{"formula": "gaseous Ta(OH)2⁻", "case": "triplet, anion of: dihydroxotantalum", "xc": "ωB97X-D3(BJ)", "Ta-O distance (center to ligand) [Å]": 1.947, "O-Ta-O angle [degrees]": 170}
{"formula": "gaseous Ta(OMe)3", "case": "name: trimethoxotantalum", "xc": "ωB97X-D3(BJ)", "Ta-O distance (center to ligand) [Å]": 1.855, "O-Ta-O angle [degrees]": 120}